Computed values

Br$_{6}$Na$_{3}$Tm in C2 by r2SCAN+rVV10 -> energy separation ΔE to the next valence band 0.01 eV
Cs2RbInCl4 in P2/m by r2SCAN+rVV10 -> energy separation ΔE to the next valence band 1.63 eV
CsKO$_{3}$Sn in C2/c by DFT (r2SCAN) -> energy separation ΔE to the next valence band 0.00 eV
NbO$_{6}$TaZn in P$\bar{3}$1c by DFT (r2SCAN) -> energy separation ΔE to the next valence band 0.00 eV
Br$_{8}$CaGa$_{2}$Hg in R$\bar{3}$ by r2SCAN+rVV10 -> energy separation ΔE to the next valence band 1.17 eV
Sr$_{2}$(C$_{2}$HO$_{4}$)$_{2}$(C$_{2}$O$_{4}$)·2H$_{2}$O in P2$_{1}$/c by r2SCAN+rVV10 -> energy separation ΔE to the next valence band 0.00 eV
Li$_{2}$Na$_{2}$O$_{4}$Pt in C2/m by DFT (r2SCAN) -> energy separation ΔE to the next valence band 0.13 eV
Cl$_{6}$Na$_{2}$RbY in R3 by r2SCAN+rVV10 -> energy separation ΔE to the next valence band 0.00 eV
Ag$_{2}$RbS$_{4}$Sb in I$\bar{4}$2m by r2SCAN+rVV10 -> energy separation ΔE to the next valence band 1.06 eV
CsTiON in Pca21 by DFT (r2SCAN) -> energy separation ΔE to the next valence band 0.00 eV
CaCu2F8 in I422 by DFT (r2SCAN) -> energy separation ΔE to the next valence band 0.00 eV
Cs$_{5}$H$_{3}$I$_{2}$ in C2/m by r2SCAN+rVV10 -> energy separation ΔE to the next valence band 0.19 eV
N$_{4}$Sr$_{4}$Zr in P$\bar{1}$ by DFT (r2SCAN) -> energy separation ΔE to the next valence band 0.09 eV
layered α-lithium metaaluminate by DFT (r2SCAN) -> energy separation ΔE to the next valence band 0.06 eV
BaO$_{3}$Pd in P6$_{3}$cm by DFT (r2SCAN) -> energy separation ΔE to the next valence band 0.00 eV
B$_{2}$Rb$_{2}$Se$_{7}$ in C2/c by r2SCAN+rVV10 -> energy separation ΔE to the next valence band 0.08 eV
BeCl$_{5}$K$_{3}$ in I4/mcm by r2SCAN+rVV10 -> energy separation ΔE to the next valence band 0.05 eV
C$_{13}$H$_{10}$O$_{3}$ in P$\bar{1}$ by r2SCAN+rVV10 -> energy separation ΔE to the next valence band 0.02 eV
CeCs$_{2}$O$_{4}$Sr in P2/m by DFT (r2SCAN) -> energy separation ΔE to the next valence band 0.21 eV
K3TlCe2Se6 in C2/m by r2SCAN+rVV10 -> energy separation ΔE to the next valence band 0.67 eV
La$_{2}$O$_{6}$W in P2$_{1}$2$_{1}$2$_{1}$ by DFT (r2SCAN) -> energy separation ΔE to the next valence band 0.00 eV
HoK$_{2}$PmTe$_{4}$ in P2/m by r2SCAN+rVV10 -> energy separation ΔE to the next valence band 0.00 eV
C$_{12}$H$_{8}$BrCuN$_{2}$ in P$\bar{1}$ by r2SCAN+rVV10 -> energy separation ΔE to the next valence band 0.24 eV
AuF$_{6}$Na in R$\bar{3}$ by DFT (r2SCAN) -> energy separation ΔE to the next valence band 0.02 eV